Computed values

isolated slab with 5 metal-atom layers built from bulk ferroelectric Pca21 HfO2 in the (111) orientation, polar c axis, OH⁻ groups added to the positive face and H⁺ ions to the negative face, 1 of each per 45 Å² surface cell
functional: one-shot HSE06 on r2SCAN+rVV10 orbitals and geometries
remark: not checked against measurements; sensitive to the arrangement of H; the k-mesh can miss a band edge
electron affinity (from the bulk band edge, polarization's positive face): 1.53 eV
electron affinity (from the bulk band edge, polarization's negative face): 1.04 eV

m-ZrO2 (001) slab in vacuum (P21/c, 6 cation layers), biaxial strain ε = -1.5%, bare surfaces
functional: one-shot HSE06 on r2SCAN+rVV10 orbitals and geometries
remark: not checked against measurements; the k-mesh can miss a band edge
electron affinity (from the bulk band edge, mean of both faces): 3.16 eV

m-Hf0.5Zr0.5O2 (001) slab in vacuum (P21/c, 6 cation layers), alternating Hf and Zr planes, 3 H2O adsorbed per 27 Å² cell on each surface
functional: r2SCAN+rVV10
remark: not checked against measurements; some molecules are loosely bound and turn easily; sensitive to the arrangement of H; the k-mesh can miss a band edge
electron affinity (from the bulk band edge, face with the higher vacuum level): 1.65 eV
electron affinity (from the bulk band edge, face with the lower vacuum level): 1.40 eV